Computed values

Compound & Symmetry & Case & Functional & Remark & Calculated VBM–CBM gap [eV] \\
\hline
BiLi2SbTe4 & P2/m, No. 10 & - & LDA & - & 0.8 \\
InCdPS & R3m, No. 160 & uniaxial strain ∥ [0001]: +2.4% & PBEsol0 & - & 1.9 \\
CdAg2GeTe4 & I-4, No. 82 & - & SCAN & doubtful: the gap is so narrow that the bands may be crossed or inverted & 0.1 \\
ordered TiTaSi0.25Ge0.75 & Amm2, No. 38 & +1.2% biaxial strain parallel to (100) & HSE06 & - & 0.0 \\
isokite (MgCaPO4F) & - & +1.12% [100]/[010] shear strain & HSE06 & - & 7.7 \\
IrW2Ti & P4_2/mmc, No. 131 & - & PBEsol & - & 0.0 \\
ordered Cd0.25Hg0.5Mg0.25S & Cm, No. 8 & - & HSE06 & - & 1.6 \\
ordered GeS0.25Se0.25Te0.5 & R3m, No. 160 & - & HSE12s & - & 0.5 \\
In3Al2P2Bi3 & R3m, No. 160 & - & HISS & - & 0.0 \\
V3GaO6 & R3 & on the lattice of ScV3O6 & HISS & doubtful & 3.5 \\
In3Sb2 & P-3m1, No. 164 & - & OFR2 & - & 0.0 \\
PdTa2 & P4/nmm, No. 129 & +1.5% [001]/[100] shear strain & rev-vdW-DF2 & - & 0.0 \\
InAl5Y6O18 & Cm, No. 8 & - & PBEsol & - & 3.3 \\
MgNaKSiS4 & I222, No. 23 & - & r²SCAN & - & 4.0 \\
cesium tellurate (Cs2TeO4) & I4/mmm, No. 139 & - & LAK & - & 1.9 \\
PdRuSc2 & P4/mmm, No. 123 & - & rev-vdW-DF2 & - & 0.0 \\